Ge₃O₈Pb [R3̄]
functional: DFT-PBEsol
remark: doubtful
hole effective mass mh* harmonically averaged over directions: 2.151 m0

Ge₂MgS₂Te [P3m1]
functional: DFT-PBEsol
hole effective mass mh* harmonically averaged over directions: 0.453 m0
modulus of rigidity (Hill average): 26.30 GPa
Hill-averaged Young's modulus: 67.54 GPa
elastic modulus C11: 107.5 GPa
elastic modulus C12: 35.67 GPa

ScGaAl2N4 [P3m1]
functional: DFT (r2SCAN)
hole effective mass mh* harmonically averaged over directions: 0.841 m0

Au₄KNaRb₂S₂Se₂ [Imm2]
functional: PBEsol+D3
hole effective mass mh* harmonically averaged over directions: 0.768 m0

Cd2ScBiO6 [R3]
functional: DFT-PBEsol
hole effective mass mh* harmonically averaged over directions: 2.534 m0
modulus of rigidity (Hill average): 62.13 GPa
Hill-averaged Young's modulus: 163.4 GPa
elastic modulus C11: 261.1 GPa
elastic modulus C12: 132.0 GPa

lithium calcium yttrium fluoride (LiCaYF₆) [P3]
functional: DFT (r2SCAN)
remark: doubtful
hole effective mass mh* harmonically averaged over directions: 1.879 m0

S₂Se₄Zr₃ [P3m1]
functional: r2SCAN+rVV10
hole effective mass mh* harmonically averaged over directions: 0.293 m0

rubidium sodium zinc antimonide (RbNaZn₂Sb₂) [P3̄m1]
functional: DFT (r2SCAN)
hole effective mass mh* harmonically averaged over directions: 0.137 m0

Cs₂F₅OV [I4mm]
functional: r2SCAN+D3(BJ)-ATM
remark: doubtful
hole effective mass mh* harmonically averaged over directions: 6.065 m0

BGaP₂ [P4̄m2]
functional: PBEsol+D3
hole effective mass mh* harmonically averaged over directions: 0.244 m0

SrBaSi [P42/mmc]
functional: TASK
hole effective mass mh* harmonically averaged over directions: 0.693 m0

AlAsIn₃Sb₃ [Pmm2]
functional: DFT (r2SCAN)
remark: doubtful: the gap is so narrow that the bands may be inverted
hole effective mass mh* harmonically averaged over directions: 0.059 m0

AgAuAs2O4 [Pm]
functional: EV93
remark: doubtful
hole effective mass mh* harmonically averaged over directions: 0.640 m0

sodium scandium tungsten oxide (NaScW₂O₈) [I4̄]
functional: DFT (r2SCAN)
remark: doubtful
hole effective mass mh* harmonically averaged over directions: 2.103 m0

barium palladium oxide (BaPdO₃) [P6₃mc]
functional: WC
remark: doubtful
hole effective mass mh* harmonically averaged over directions: 3.110 m0

Al₃InPSb₃ [R3m]
functional: DFT (LDA)
hole effective mass mh* harmonically averaged over directions: 0.157 m0